Computed values

ScNi5 (P6/mmm) | r²SCAN | formation energy of the most stable exchange antisite pair: 2.18 eV
Zr3Mn2Ni4 (P-1) | r²SCAN | formation energy of the most stable exchange antisite pair: -0.08 eV
SrLu2Se4 (Pnma), elements: metals | r²SCAN | formation energy of the most stable exchange antisite pair: 1.73 eV
AsTeSe (C2/m) | r2SCAN+rVV10 | formation energy of the most stable exchange antisite pair: 0.46 eV
Fe4CoAl2 (R3m), elements: metals | r²SCAN | formation energy of the most stable exchange antisite pair: -0.22 eV
KMgSb (P4/nmm) | r²SCAN | formation energy of the most stable exchange antisite pair: 3.04 eV
Fe2Pt3Al (Cmmm) | r²SCAN | formation energy of the most stable exchange antisite pair: -0.45 eV
LaPdCuSi2 (I-4m2) | r²SCAN | formation energy of the most stable exchange antisite pair: -0.05 eV
CuIn3P2Te2 (P-4m2) | r2SCAN+rVV10 | formation energy of the most stable exchange antisite pair: 0.45 eV
Mn2FeSn3 (Cmmm) | r²SCAN | formation energy of the most stable exchange antisite pair: 0.11 eV
Sc8Pd2Pt (C2/m) | r²SCAN | formation energy of the most stable exchange antisite pair: 0.04 eV
KBaAg2Po4 (I4mm) | r²SCAN | formation energy of the most stable exchange antisite pair: -0.08 eV
Os2Ge (Pnma) | r²SCAN | formation energy of the most stable exchange antisite pair: 0.44 eV
Ga2SiTe (I-42d) | r2SCAN+rVV10 | formation energy of the most stable exchange antisite pair: 0.66 eV
BaAg2In2 (Pnma) | r²SCAN | formation energy of the most stable exchange antisite pair: -0.01 eV
Fe3Pt7 (P4/mmm), elements: metals | r²SCAN | formation energy of the most stable exchange antisite pair: 0.08 eV